First-principles data

crystal & system & functional & remark & result \\
\hline
Mn substituting for Ti at the coincidence interface of C54 TiSi2(001) with Ti-terminated TiN(111) & one solute atom per 1.38 nm², matched at 7:19 surface cells, rotated by 4.2°, TiN strained by -3.1% and -3.6%, with a the shortest axis and c the longest & DFT (r2SCAN) & not checked against measurements; an idealized interface, with no sites tried inside the TiN; the host has moments that may be an artifact; the interface was relaxed in a higher electronic state & segregation energy at the most stable site, relative to a substitutional site in bulk TiSi$_2$ (negative = favorable segregation) -0.98 eV \\
C54 TiSi$_2$(001)/bilayer-graphene coincidence interface with Sb at a substitutional Si site & substituting on the most compressed Si site, one solute atom per 0.59 nm², matched at 1:4 surface cells, rotated by 0.1°, graphene strained by -2.8% and -3.4%, with a the shortest axis and c the longest & r2SCAN+rVV10 & not checked against measurements; an idealized interface, with no sites tried inside the graphene & segregation energy relative to a substitutional site in bulk TiSi$_2$ (negative = favorable segregation) 0.37 eV \\
Zn substituting for Ti at the (113) twin boundary in C54 TiSi2 & one solute atom per 0.72 nm², with a the shortest axis and c the longest & DFT (r2SCAN) & not checked against measurements & segregation energy at the most stable site, relative to a substitutional site in bulk TiSi$_2$ (negative = favorable segregation) -1.73 eV \\